DFT results

PBEsol on rescaled r²SCAN geometries (VASP) run on cubic boron phosphide [F-43m], Sc solute atom at an B lattice site, coherent TB on (111),, rotation twin, q = 0 (remark: not checked against measurements; a lower structure may be missing) finished: segregation energy (on the site nearest the fault plane, negative if bound) = 0.108 eV, segregation energy (on the lowest site near the fault, negative if bound) = -0.109 eV
r²SCAN+rVV10 on rescaled rev-vdW-DF2 geometries run on Br in place of one Ti atom 2.8 Å below the Si/Ti-terminated C54-TiSi2(131) surface, axes a < b < c, Br relaxes off the site (remark: the same calculation in rev-vdW-DF2 missed its lab check on pure metals; a host atom moved far off its site; metastable, as a structure with a displaced host atom lies over 1 eV lower; reference state: a host atom moved far off its site; reference state: metastable, as a structure with a displaced host atom lies lower) finished: segregation energy (from the like site 4.6 Å deep, negative if this site is favored) = -0.10 eV
RPBE on r²SCAN geometries run on cubic platinum [Fm-3m], Os solute atom at an Pt lattice site, coherent TB on (111), (remark: not checked against measurements; the reference site may not be converged) finished: segregation energy (on the site nearest the fault plane, negative if bound) = -0.026 eV
BEEF-vdW on rescaled rev-vdW-DF2 geometries run on Al-terminated NiAl(100) surface with one Al atom at 2.9 Å depth replaced by Cu (remark: the same calculation in rev-vdW-DF2 missed its lab check on pure metals) finished: segregation energy (from the like site 5.7 Å deep, negative if this site is favored) = -0.21 eV
RPBE on rescaled rev-vdW-DF2 geometries run on single Br-for-Mo substitution 1.7 Å deep in the Si-terminated (10-11) slab of hexagonal MoSi2, bromine relaxes away from the ideal site (remark: the same calculation in rev-vdW-DF2 missed its lab check on pure metals; a host atom moved far off its site; metastable, as a structure with a displaced host atom lies lower; reference state: a host atom moved far off its site) finished: segregation energy (from the like site 4.6 Å deep, negative if this site is favored) = -4.45 eV
PBEsol on rescaled r²SCAN geometries (VASP) run on cubic gold [Fm-3m], N in an interstitial site at the coherent twin boundary with (111) twin plane (remark: not checked against measurements) finished: segregation energy (on the lowest site in the fault, negative if bound) = -0.083 eV
rev-vdW-DF2 run on Ni-terminated δ-Ni2Si(100) with Zr substituted for one Ni atom 0.7 Å below the surface, crystal axes b, a, c in order of increasing length (remark: this method missed its lab check on pure metals; reference state: a whole plane shifted sideways, so it may depend on the slab's size) finished: segregation energy (from the like site 3.8 Å deep, negative if this site is favored) = -0.58 eV
RPBE on r²SCAN geometries run on HfN [Fm-3m], Ga on Hf's site at the coherent twin boundary through the cations on (111) (remark: not checked against measurements) finished: segregation energy (on the site nearest the fault plane, negative if bound) = 0.358 eV, segregation energy (on the lowest site near the fault, negative if bound) = -0.048 eV
BEEF-vdW on rescaled rev-vdW-DF2 geometries run on Co/Si-terminated CoSi(100) slab with Ir substituted for one of its top-layer Si atoms (remark: the same calculation in rev-vdW-DF2 missed its lab check on pure metals) finished: segregation energy (from the like site 4.4 Å deep, negative if this site is favored) = -0.64 eV
PBEsol on r²SCAN geometries run on cubic tantalum metal [Im-3m], Se_Ta at the unstable stacking fault along the 1/2[1-11] slip path on (110) (remark: not checked against measurements) finished: segregation energy (on the site nearest the fault plane, negative if bound) = -0.564 eV
PBEsol on r²SCAN geometries run on cubic titanium mononitride [Fm-3m], vanadium on a titanium site at a coherent twin boundary on (111) passing through the cation plane (remark: not checked against measurements; this method finds another magnetic state) finished: segregation energy (on the site nearest the fault plane, negative if bound) = -0.119 eV, segregation energy (on the site near the fault that is lowest in r2SCAN, but not in this method, negative if bound) = 0.064 eV
PBEsol on r²SCAN geometries run on cubic boron arsenide [F-43m], Fe solute atom at an B lattice site, coherent TB on (111),, rotation twin, q = 0 (remark: not checked against measurements) finished: segregation energy (on the site nearest the fault plane, negative if bound) = 0.082 eV, segregation energy (on the lowest site near the fault, negative if bound) = 0.004 eV